Computed values

Formula  System  Functional  Remark  ¹⁷O quadrupolar coupling constant C_Q [MHz]
amorphous InGaZnO4 of low density (5.53 g/cm³)  O atom (bonded to 2 In, 1 Ga and 1 Zn; 3.50 Å from the defect) at interstitial H (charge +1; as a hydroxyl; nearest metals Zn at 2.5 Å, Ga at 2.7 Å, In at 2.8 Å, Zn at 2.9 Å and Zn at 3.0 Å)  LAK on r2SCAN geometries  such values missed their lab check; a learned potential made the glass  1.12